Calculated properties

Crystal & Method & Remark & Result \\
\hline
one Cl atom on free-standing monolayer 1H-WS$_2$ with two S vacancies, one in each face and as close as they can be & HSE06-D3(BJ) on r2SCAN+rVV10 geometries & r2SCAN+rVV10 missed the one such barrier measured; bonds of the sheet break open; the atom probably desorbs more easily than it passes; partly strain, at r2SCAN+rVV10's lattice constant & penetration barrier through the sheet from the landing site 3.78 eV \\
one S atom on free-standing pristine monolayer 1H-WSe2 & rev-vdW-DF2 on r2SCAN+rVV10 geometries & r2SCAN+rVV10 missed the one such barrier measured; bonds of the sheet break open; the guest pulls one of the sheet's atoms from its place; a trap on the path costs more to leave; the atom probably desorbs more easily than it passes; partly strain, at r2SCAN+rVV10's lattice constant & penetration barrier through the sheet from the landing site 3.78 eV \\
one F atom on free-standing graphene with a trivacancy & rev-vdW-DF2 on r2SCAN+rVV10 geometries & r2SCAN+rVV10 missed the one such barrier measured; only between two bound sites, not for getting free; leaving the opening costs more; partly strain, at r2SCAN+rVV10's lattice constant & penetration barrier through the sheet from the landing site 0.18 eV \\
one Ir atom on a free-standing octahedral (1T) TiS$_2$ monolayer missing one S atom from its upper face & r2SCAN+rVV10 & not checked against measurements & crossing barrier from the upper face to the lower face, with the landed adatom as initial state 0.99 eV \\
lone iron adatom on suspended monolayer 1H-MoSe$_2$ with one Mo and three of its coordinating Se atoms missing, cut from the upper surface & HSE06+rVV10 on r2SCAN+rVV10 geometries & not checked against measurements; leaving the opening costs more & crossing barrier from the upper face to the lower face, with the landed adatom as initial state 0.12 eV; bottom-to-top penetration barrier (E$_b$) from the as-landed adsorbed state 0.04 eV \\
Sr single atom on defective free-standing 1H-MoSe$_2$ monolayer with a seven-atom vacancy (1 Mo + its 6 Se neighbours) & rev-vdW-DF2 on r2SCAN+rVV10 geometries & not checked against measurements; the empty opening is metastable; leaving the opening costs more & penetration barrier through the sheet from the landing site 0.43 eV \\
one In atom on free-standing pristine monolayer 1H-MoS$_2$, at 2% biaxial tension & RPBE on r2SCAN+rVV10 geometries & not checked against measurements & penetration barrier through the sheet from the landing site 5.94 eV \\
one strontium atom on an unsupported 1T-PtSe$_2$ monolayer with two selenium vacancies, one on each side, at the closest possible distance & HSE06+rVV10 on r2SCAN+rVV10 geometries & not checked against measurements; leaving the opening costs more & penetration barrier through the sheet from the landing site 1.53 eV \\